First-principles data

Task: estimate the HSE06 result for Ba2Cd3Ag in R-3m.
Answer: calculated band gap E$_{g}$ 0.00 eV

Q: What does PBEsol+DMFT give for delta-Al3Ni2 in P-3m1 (-1% uniaxial strain along [11-20])?
A: The calculated band gap E$_{g}$ is 0.00 eV.

Q: What does HSE06 give for monoclinic NiPSe$_{3}$ in C2/m (+3.6% biaxial strain in the (001) plane, other dimensions held) (remark: not the ground state)?
A: The calculated band gap E$_{g}$ is 1.67 eV.
In the lab, unstrained NiPSe3 (C2/m) shows an optical gap of 1.2 eV.

Q: What does HISS give for tetragonal Pd$_{5}$Pt$_{3}$Si$_{4}$ in I$\bar{4}$2m?
A: The calculated band gap E$_{g}$ is 0.00 eV.